When ZnAgIn₂Al₆ (space group Amm2) is calculated with HSE06, the volume is 20 Å³ per atom.

When MgTa₂O₆ (space group Imm2) is calculated with PBEsol, the frequency of the lowest Γ-point optical mode (negative values denote imaginary frequencies) is 91.85 cm^-1.

When Zr₂SSeTe₂ (space group P3m1) is calculated with r2SCAN+D3(BJ), the frequency of the lowest Γ-point optical mode (negative values denote imaginary frequencies) is 20.80 cm^-1.

We ran r²SCAN on RhIn2 (space group Cmc21) (-3% uniaxial strain along [001]) (remark: without LO-TO splitting) and found that its highest optical phonon frequency at Γ is 228 cm^-1.

When W₅MoSi₂ (space group P4̄m2) is calculated with r2SCAN+SOC, the D(E) averaged from about 0.2 eV below to about 0.2 eV above E_F is 0.424 states/eV per atom.

We ran PBEsol on Sn5S2Se3 (space group R-3m) (remark: without LO-TO splitting) and found that its highest optical phonon frequency at Γ is 218 cm^-1.

We ran r²SCAN on NaRhSe₂ (space group P3̄m1) and found that its formation energy per atom is -0.9 eV atom⁻¹.

We ran r2SCAN+rVV10 on inverse perovskite Sc₃InN and found that its formation energy per atom is -1.3 eV atom⁻¹.

We ran TASK on Pd₂In₃ (space group P3̄m1) (+2% [112̄0] uniaxial strain) and found that its D(E) averaged from about 0.2 eV below to about 0.2 eV above E_F is 0.265 states/eV per atom.

We ran r2SCAN+rVV10 on HgGaCl (space group P3m1) and found that its volume is 27 Å³ per atom.

When CdSbCl (space group P2₁/m) is calculated with HSE06+D3(BJ) (remark: doubtful: it relaxed to a cell whose proportions differ from the given one's by over 8%), the calculated minimum direct energy gap is 1.227 eV and the hole eff. mass (directional harmonic avg.) is 0.365 m_e.

When PbZnSSe (space group P3m1) is calculated with mBJ, the CBM effective mass is 0.28 m_e.

When Ni2Ag5 (space group C2/m) is calculated with PET-OMat-S (machine-learned potential), the formation energy per atom is 0.2 eV atom⁻¹.

We ran PBEsol on Mg₂AsH (space group R3̄m) and found that its C33 is 88.10 GPa, its C44 is 10.90 GPa, its Poisson's ratio (Hill) is 0.294, its aggregate compressional wave velocity V_P is 5.428 km/s, its transverse sound velocity v_t of the polycrystalline aggregate is 2.930 km/s and its Θ_D (elastic) is 348.1 K.

We ran r²SCAN on Ga₂AlNSb₂ (space group Imm2) (remark: without LO-TO splitting) and found that its highest optical phonon frequency at Γ is 541 cm^-1.

We ran HSE06 on KLiSO4 (space group F-43m) and found that its calculated E_g is 6.6 eV.